{"formula": "m-zirconia", "case": "Ga atom occupying a Zr lattice site complexed with a Hf atom occupying a Zr lattice site, charge 0, spin 1/2, about C1 symmetry, nucleus: Zr with 7 O at 2.05 to 2.29 Å, 2.29 Å from the atom with the most spin", "xc": "HSE06", "remark": "a lower, rearranged state exists; the isotropic part is numerically unsure by about 3 MHz; the isotropic part lacks core polarization", "smallest-magnitude principal value of the ⁹¹Zr hyperfine tensor [MHz]": 8.11, "⁹¹Zr principal hyperfine coupling constant of intermediate magnitude [MHz]": 8.73, "zirconium-91 principal hyperfine coupling (largest in magnitude) [MHz]": 10.2}